Simulation summary

compound  symmetry  method  result
LiBaSeF  P4/nmm  HSE06 hybrid DFT  calculated least direct gap 4.13 eV
Li2CoInO4  C2/m  HSE06 hybrid DFT  calculated least direct gap 4.51 eV; density 5.55 g/cm³